chalcopyrite Ga₀.₅Al₀.₅P was studied in r²SCAN with spin-orbit coupling, where its valley splitting at the valence band maximum (r2SCAN) equals 0.000 meV.